DFT results

gaseous SiF(OEt), name: ethoxofluorosilicon | ωB97M-V without VV10//ωB97X-D3(BJ) | dipole moment 1.50 D
gaseous SnHEt3 | PBE0-D3(BJ) | dipole moment 0.68 D | E_HOMO -7.16 eV | calculated E_LUMO − E_HOMO 6.95 eV | zero-point vibrational correction 528.8 kJ mol⁻¹ | absolute entropy at 298 K (standard state) 463 J/(mol K) | strongest IR band position (harmonic) 1872 cm^-1